DFT results

Crystal & Method & Remark & Activation energy from the adsorbed reactant [eV] \\
\hline
Rh(c-CCHCHCHCH)(CO)2* → Rh(CO)2* + c-CCHCHCHCH* on Rh(100) & rev-vdW-DF2 & this method missed its lab check; an adsorbate's ring lies on the surface, and has nearly left its metal & 0.66 \\